DFT results

Au substituting for Ni in Rb2NiAs2 [C2/c] (1 in 6) was studied in r²SCAN, where its substitution energy equals 0.6 eV.
The Au$_{Li}$ defect (4-fold site) in anticotunnite lithia (1 out of 32) was studied in r²SCAN, where its substitution energy equals 4.3 eV.
Within HSE06, the Si$_{Al}$ defect (next to 6 Al, 6 Ni and 2 Pt) in Pt-Ni-Al compound PtNi$_2$Al$_3$ [Pmmm, #47] (1 out of 12) is found to have a substitution energy of 0.7 eV.
Within HSE06, the Ga$_{Al}$ defect in La-Ag-Zn-Al compound La$_4$AgZn$_2$Al [R$\bar{3}$m, #166] (1 out of 4) is found to have a substitution energy of -0.4 eV.
Within PBEsol, the Ti$_{Sc}$ defect in Sc$_2$S$_2$Se [Immm, #71] (1 out of 18) (remark: doubtful: the cell isn't fully relaxed) is found to have a substitution energy of 1.7 eV.
The As$_{N}$ defect (5-fold site) in hexagonal magnesium boron nitride (1 out of 24) was studied in PET-OMat-S (machine-learned potential), where its substitution energy equals 3.1 eV.
Within r2SCAN+D3(BJ)-ATM, Ga substituting for Zn (site 2 of 8) in Zn8S3Se4Te [P3m1] (1 in 24) is found to have a substitution energy of 1.8 eV.
The Si$_{Ge}$ defect in a sheet of TaGeTe$_4$ (1 out of 6) was studied in LDA (remark: doubtful: it includes the strain energy of another functional's geometry), where its substitution energy equals 0.1 eV.
The Se$_{O}$ defect in spinel zinc gallate [Fd$\bar{3}$m, #227] (1 out of 16) was studied in PBEsol+D3(BJ) (remark: doubtful: it includes the strain energy of another functional's geometry), where its substitution energy equals 4.5 eV.
Within r²SCAN, Ru substituting for Ge in rutile GeO2 [P42/mnm] (1 in 8) is found to have a substitution energy of 2.2 eV.
Within r²SCAN, the Ti$_{V}$ defect in zirconium vanadium nitride Zr$_3$VN$_4$ [R$\bar{3}$m, #166] (1 out of 4) (remark: doubtful: the cells may be in different spin or electronic states, so their differences needn't come from the stated change) is found to have a substitution energy of -2.9 eV.
Sb substituting for Sn (next to 4 Sn and 2 Te) in Sn3Te [P4/mmm] (1 in 24) was studied in LDA (remark: doubtful: it includes the strain energy of another functional's geometry), where its substitution energy equals 0.1 eV.
The Ni$_{Si}$ defect in silicon [Ia$\bar{3}$, #206] (1 out of 64) was studied in SevenNet-l3i5 (machine-learned potential), where its substitution energy equals -0.4 eV.
The As$_{S}$ defect (site 1 of 5) in HgZn$_6$S$_5$Se$_2$ [Cm, #8] (1 out of 15) was studied in r²SCAN, where its substitution energy equals 2.5 eV.
Within rMS-RPBEl, the Ga$_{Pt}$ defect (next to 4 Mo and 8 W) in W-Mo-Pt compound W$_3$Mo$_3$Pt$_2$ [P4mm, #99] (1 out of 8) (remark: doubtful: it includes the strain energy of another functional's geometry) is found to have a substitution energy of 0.6 eV.
Within SevenNet-0 (machine-learned potential), the Al$_{Fe}$ defect in Sr-Fe-Ga compound Sr$_2$FeGa$_3$ [P6$_3$/mmc, #194] (1 out of 6) (remark: not the ground state) is found to have a substitution energy of -1.2 eV.
The Al$_{Sn}$ defect in tin germanide SnGe$_6$ [P$\bar{1}$, #2] (1 out of 4) was studied in HSE06 (remark: doubtful: it includes the strain energy of another functional's geometry), where its substitution energy equals 0.0 eV.
Within GAM, Cl substituting for S (6-fold site) in Ta3S4 [P63/m] (1 in 16) is found to have a substitution energy of 1.3 eV.
Within PET-OMat-S (machine-learned potential), vanadium substituting for silicon in stannite Cu$_2$ZnSiTe$_4$ (1 out of 4) is found to have a substitution energy of 0.1 eV.
Within r²SCAN, the Be$_{Cu}$ defect in barium copper oxide Ba$_2$CuO$_3$ [Immm, #71] (1 out of 5) (remark: doubtful: a missing or small moment may come from starting with too little spin, or none) is found to have a substitution energy of -2.9 eV.
Within PBEsol, the Sn$_{Ga}$ defect (site 3 of 3) in Y-Zn-Ga compound Y$_4$ZnGa$_3$ [Pmm2, #25] (1 out of 12) is found to have a substitution energy of -0.3 eV.
The Mg$_{Ti}$ defect in Ti-Ta-Co compound Ti$_2$TaCo$_3$ [P4/mmm, #123] (1 out of 8) was studied in PET-OMat-S (machine-learned potential), where its substitution energy equals 0.6 eV.
The Ti$_{Cr}$ defect (site 1 of 2) in chromium selenide Cr$_3$Se$_4$ [P$\bar{1}$, #2] (1 out of 12) was studied in PBEsol, where its substitution energy equals -1.5 eV.
Al substituting for Ge in FeGaGe [Fddd] (1 in 12) was studied in PBEsol, where its substitution energy equals -0.3 eV.
Within PET-MAD-S 1.6 (machine-learned potential), Sc substituting for Zr in Hf3Zr2Ge3 [P63/mcm] (1 in 8) is found to have a substitution energy of 0.0 eV.
Ge substituting for Ga (site 4 of 7) in Ga7P3As4 [Imm2] (1 in 14) was studied in PET-OMat-S (machine-learned potential), where its substitution energy equals 1.2 eV.
Within SevenNet-0 (machine-learned potential), Cd substituting for Li in K5LiSb2 [R-3m] (1 in 4) is found to have a substitution energy of -0.1 eV.
The Li$_{Au}$ defect in yttrium gold silicide YAuSi [P31m, #157] (1 out of 9) was studied in r2SCAN+SOC, where its substitution energy equals 0.3 eV.
Within LDA, the Se$_{Te}$ defect (site 5 of 5) in magnesium cadmium telluride MgCd$_4$Te$_5$ [R3m, #160] (1 out of 20) (remark: doubtful: it includes the strain energy of another functional's geometry) is found to have a substitution energy of -0.4 eV.
Within GAM, vanadium substituting for hafnium (next to 5 Hf, 4 Rh and 4 Zr) in Hf-Zr-Rh compound Hf$_3$ZrRh$_2$ [P4mm, #99] (1 out of 12) (remark: doubtful: it includes the strain energy of another functional's geometry) is found to have a substitution energy of 0.9 eV.
Within PBEsol, the Cl$_{O}$ defect (5-fold site) in lanthanum copper oxide La$_2$Cu$_2$O$_5$ [Cm, #8] (1 out of 20) is found to have a substitution energy of 0.7 eV.
The Bi$_{Si}$ defect in La$_4$SiAs$_2$Se [P2/m, #10] (1 out of 4) was studied in HSE06 (remark: doubtful: it includes the strain energy of another functional's geometry), where its substitution energy equals -1.2 eV.